Simulation summary

HSE06 run on Ge1 O1 (P2_12_12_1) finished: net magnetic moment μ = 0.00 Bohr magnetons per atom
r²SCAN run on N30 Pd8 Zr33 (P-1) finished: net magnetic moment μ = 0.00 Bohr magnetons per atom
r2SCAN+rVV10 run on Fe1 Sb1 V1 (F-43m) finished: net magnetic moment μ = 0.00 Bohr magnetons per atom
r²SCAN run on SnTe3 (R-3m) finished: net magnetic moment μ = 0.00 Bohr magnetons per atom
r²SCAN run on Ga3 La1 Ni1 (Cmmm) finished: net magnetic moment μ = 0.00 Bohr magnetons per atom
r²SCAN run on La1 N1 Ru2 Sn1 (Cmcm) finished: net magnetic moment μ = 0.00 Bohr magnetons per atom
r²SCAN run on Cu1 Ir1 (R-3m) finished: net magnetic moment μ = 0.00 Bohr magnetons per atom
r²SCAN run on C1 Ca1 Hf1 La1 N2 O1 Y1 (P4/nmm) finished: net magnetic moment μ = 0.00 Bohr magnetons per atom
r²SCAN run on Ir1 Re1 (P-6m2) finished: net magnetic moment μ = 0.00 Bohr magnetons per atom
r²SCAN run on C1 Nb2 Tl1 (R-3m) finished: net magnetic moment μ = 0.00 Bohr magnetons per atom
r²SCAN run on CsCl-type CuBe finished: net magnetic moment μ = 0.00 Bohr magnetons per atom
r²SCAN run on Ba4 Mn8 O27 Sr5 Ti1 (R-3m) finished: net magnetic moment μ = 0.00 Bohr magnetons per atom
r²SCAN run on Nd1 Ni4 Si1 (Cmmm) (remark: 4f moments left out) finished: net magnetic moment μ = 0.00 Bohr magnetons per atom
r²SCAN run on Ge2 K1 N3 (Cmc2_1) finished: net magnetic moment μ = 0.00 Bohr magnetons per atom
r²SCAN run on Cu3Au-type Mg3In finished: net magnetic moment μ = 0.00 Bohr magnetons per atom
r²SCAN run on Sc4ZrC3SbHF (P63mc) finished: net magnetic moment μ = 0.00 Bohr magnetons per atom
r2SCAN+rVV10 run on Al1 In2 Sb3 (I-4m2) finished: net magnetic moment μ = 0.00 Bohr magnetons per atom
r²SCAN run on Sb1 W2 (P4/nmm) finished: net magnetic moment μ = 0.00 Bohr magnetons per atom
HSE06+D3 run on O2 W1 (P6_3/mmc) finished: net magnetic moment μ = 0.00 Bohr magnetons per atom
OFR2 run on TiSi39C40 (Pm) finished: net magnetic moment μ = 0.00 Bohr magnetons per atom
r2SCAN+rVV10 run on Cu2 Ra1 S4 Ti1 (P3_121) finished: net magnetic moment μ = 0.00 Bohr magnetons per atom
r²SCAN run on Al1 Br1 C2 Nb2 Sc2 (P6_3/mmc) finished: net magnetic moment μ = 0.00 Bohr magnetons per atom
r²SCAN run on Ga1 In4 Mg3 (I4/mmm) finished: net magnetic moment μ = 0.00 Bohr magnetons per atom
r2SCAN+rVV10 run on Cd3 Cs2 S4 (Ibam) finished: net magnetic moment μ = 0.00 Bohr magnetons per atom